First-principles data

compound	symmetry	system	functional	remark	formation energy [eV/atom]	measured
CP2OSe2	P212121	-	HSE06+D3(BJ)	doubtful: it includes the strain energy of another functional's geometry	0.57	-
cubic perovskite strontium molybdate(IV)	-	-	PBEsol	-	-2.50	formation enthalpy = -295.6 kcal/mol (298 K)
monoclinic Sn$_{2}$Ge$_{2}$SeTe$_{3}$	Cm	-	PBEsol	-	-0.21	-
orthorhombic Rh$_{3}$CuZn$_{4}$	Cmcm	-	r²SCAN	-	-0.41	-
monoclinic BaSrSn$_{4}$	P2/m	-	SCAN	doubtful: it includes the strain energy of another functional's geometry	-0.65	-
trigonal Mg$_{2}$Ga$_{2}$O$_{2}$Se$_{3}$	P$\bar{3}$m1	-	rev-vdW-DF2	-	-1.41	-
MgCd2ZnSe4	P1	-	SCAN	doubtful: it includes the strain energy of another functional's geometry	-0.89	-
monoclinic Li$_{3}$PSSe$_{3}$	Cm	-	PET-OMAD-S (machine-learned potential)	-	-0.80	-
cubic Li$_{2}$ZnSn	F$\bar{4}$3m	-	MS0	-	-0.37	-
trigonal Sn$_{3}$Zn$_{3}$Se$_{5}$Te	P3m1	-	PBEsol	-	-0.36	-
tetragonal Co$_{4}$IrRhSi$_{2}$	P$\bar{4}$m2	-	PET-OMat-S (machine-learned potential)	-	-0.25	-
rhombohedral Sc$_{4}$PdPt$_{3}$	R$\bar{3}$m	-	MACE-MPA-0 (machine-learned potential)	-	-1.16	-
trigonal B$_{4}$P$_{2}$NSb	P3m1	-	rSCAN	doubtful: it includes the strain energy of another functional's geometry	0.15	-
Fr2KI3	P-3m1	P3m1 order with 33% unlike pairs	MS2	doubtful: it includes the strain energy of another functional's geometry	-1.66	-
GePbC	I-4m2	-	r²SCAN	-	0.90	-
NaLiZnSe2	P3m1	-	r²SCAN+D3(BJ)	doubtful: it includes the strain energy of another functional's geometry	-1.17	-